Within DFT-r2SCAN, Cs2PoF7 (space group C2/c) is found to have a field gradient Vzz (Cs) of -5.03 ×10²¹ V/m², a field gradient's asymmetry (Cs) of 0.96, a quadrupole coupling size (Cs) of 0.417 MHz, a highest NQR line (Cs) of 0.080 MHz, a field gradient Vzz (Po) of 14.1 ×10²¹ V/m² and a field gradient's asymmetry (Po) of 0.47.

Within DFT-r2SCAN, AlPt6Fe5 (space group Cmmm) is found to have a field gradient Vzz (Al) of 1.09 ×10²¹ V/m², a field gradient's asymmetry (Al) of 0.04, a quadrupole coupling size (Al) of 3.86 MHz and a highest NQR line (Al) of 1.16 MHz.

KAg3MnC6N6 (space group P312) was studied in DFT-r2SCAN, where its field gradient Vzz (K) equals 0.79 ×10²¹ V/m², its field gradient's asymmetry (K) equals 0.00, its quadrupole coupling size (K) equals 1.15 MHz, its highest NQR line (K) equals 0.576 MHz, its field gradient Vzz (Ag) equals -33.1 ×10²¹ V/m² and its field gradient's asymmetry (Ag) equals 0.03.

Sn4Ga3AgSr2 (space group P-4m2) was studied in DFT-r2SCAN, where its field gradient Vzz (Sr) equals -1.01 ×10²¹ V/m², its field gradient's asymmetry (Sr) equals 0.12, its quadrupole coupling size (Sr) equals 7.47 MHz, its highest NQR line (Sr) equals 1.24 MHz, its field gradient Vzz (Ag) equals -2.95 ×10²¹ V/m² and its field gradient's asymmetry (Ag) equals 0.00.

Within DFT-r2SCAN, Zn5PdBa2 (space group Cmcm) is found to have a field gradient Vzz (Pd) of 8.60 ×10²¹ V/m², a field gradient's asymmetry (Pd) of 0.07, a quadrupole coupling size (Pd) of 137 MHz and a highest NQR line (Pd) of 41.1 MHz.

TiScN2 (space group R-3m) was studied in DFT-r2SCAN, where its field gradient Vzz (Sc) equals -0.32 ×10²¹ V/m², its field gradient's asymmetry (Sc) equals 0.00, its quadrupole coupling size (Sc) equals 1.72 MHz, its highest NQR line (Sc) equals 0.368 MHz, its field gradient Vzz (Ti) equals -0.55 ×10²¹ V/m² and its field gradient's asymmetry (Ti) equals 0.00.

PdHgRb2F6 (space group Fm-3m) was studied in DFT-r2SCAN, where its field gradient Vzz (Rb) equals -0.089 ×10²¹ V/m², its field gradient's asymmetry (Rb) equals 0.00, its quadrupole coupling size (Rb) equals 0.288 MHz, its highest NQR line (Rb) equals 0.144 MHz, its field gradient Vzz (F) equals 13.3 ×10²¹ V/m² and its field gradient's asymmetry (F) equals 0.00.

Sc8AsP3Te3 (space group R-3m) was studied in DFT-r2SCAN, where its field gradient Vzz (As) equals 0.44 ×10²¹ V/m², its field gradient's asymmetry (As) equals 0.00, its quadrupole coupling size (As) equals 3.32 MHz, its highest NQR line (As) equals 1.66 MHz, its field gradient Vzz (P) equals 0.50 ×10²¹ V/m² and its field gradient's asymmetry (P) equals 0.33.